Simulation summary

We ran PBEsol ΔSCF on r²SCAN+rVV10 geometries on a surface Ga atom (bonded to 3 O, and to Cl of the adsorbate; 1.1 Å below the adsorbate-free surface's top heavy atom) beside reacted SiCl4 (split into Cl3Si (on O and Zn) and Cl (on Ga)) on clean surface of InGaZnO₄ in the amorphous phase (coverage 0.86 per nm²) (remark: its lab check passed, but had no case like this; one small patch, and a learned potential made the glass; other products may be lower) and found that its Ga 2p3/2 binding energy shift relative to the substrate peak is 0.69 eV.
We ran HSE06 ΔSCF on r²SCAN+rVV10 geometries on a surface Ga atom (bonded to 4 N; 2.7 Å below the surface's top heavy atom; one of 6 alike) of (NH₂ + H)/GaN(10-10) (one Ga-NH₂ bond per top Ga, one N-H bond per top N) (remark: its lab check passed, but had no case like this) and found that its Ga 2p3/2 binding energy shift relative to the substrate peak is 0.23 eV.
When a Ga atom (in C4H10Ga; bonded to 2 C, and to O of the surface) of reacted GaEt3 (split into C4H10Ga (on O) and C2H5 (on Si)) on dried amorphous SiO2, with strained, exposed Si and 1.4 free OH per nm² (coverage 0.69 per nm²) is calculated with PBEsol ΔSCF on r²SCAN+rVV10 geometries (remark: not checked against measurements; one small patch, and a learned potential made the glass; the surface is metastable, as it has a lower form; other products may be lower), the core-level Ga 2p3/2 binding-energy shift (relative to Ga bonded to 3 C in gaseous GaEt3) is 0.45 eV.
We ran r²SCAN ΔSCF on r²SCAN+rVV10 geometries on a surface Ga atom (bonded to 4 O; 0.7 Å below the adsorbate-free surface's top heavy atom) beside reacted EtSH (split into C2H5S (on Ga) and H (on O)) on bare β-Ga2O3(010) (coverage 0.73 per nm²) (remark: its lab check passed, but had no case like this; the surface is metastable, as it has a lower form; other products may be lower) and found that its Ga 2p3/2 binding energy shift relative to the substrate peak is 0.99 eV, its ΔBE_initial(Ga 2p3/2) vs. substrate peak is 0.99 eV and its core-hole screening contribution to the Ga 2p3/2 BE shift relative to the substrate signal is 0.00 eV.
We ran r²SCAN ΔSCF on r²SCAN+rVV10 geometries on a surface Ga atom (bonded to 3 As, and to Cl of the adsorbate; 0.5 Å below the adsorbate-free surface's top heavy atom) beside intact adsorbed HfCl4 on bare GaAs(110) (coverage 0.74 per nm²) (remark: its lab check passed, but had no case like this) and found that its Ga 2p3/2 binding energy shift relative to the substrate peak is 0.22 eV, its ΔBE_initial(Ga 2p3/2) vs. substrate peak is -0.03 eV and its core-hole screening contribution to the Ga 2p3/2 BE shift relative to the substrate signal is 0.25 eV.
When a Ga atom (bonded to 3 Br) of gaseous gallium tribromide (GaBr3) (isolated molecule) is calculated with RPBE ΔSCF on r²SCAN+rVV10 geometries (remark: its lab check passed, but lacked some of these elements), the Ga 2p3/2 CLS (ref. Ga bound to 3 C in GaMe3 gas) is 2.42 eV.
When a Ga atom (bonded to 3 C, and to O of the surface) of intact adsorbed GaEt3 on bare, unpassivated (0001) surface of the α polymorph of Al₂O₃ (coverage 0.73 per nm²) is calculated with PBEsol ΔSCF on r²SCAN+rVV10 geometries (remark: not checked against measurements; at best metastable, as a reacted form is lower), the core-level Ga 2p3/2 binding-energy shift (relative to Ga bonded to 3 C in gaseous GaEt3) is -0.50 eV.